Calculated properties

We ran rVV10 on a two-dimensional (2D) nanosheet of SnBiSbTe4 and found that its heat of formation is -0.15 eV per atom.
We ran SCAN on FePtB2 [Pmc21, no. 26] (remark: doubtful: it includes the strain energy of another functional's geometry) and found that its heat of formation is -0.06 eV per atom.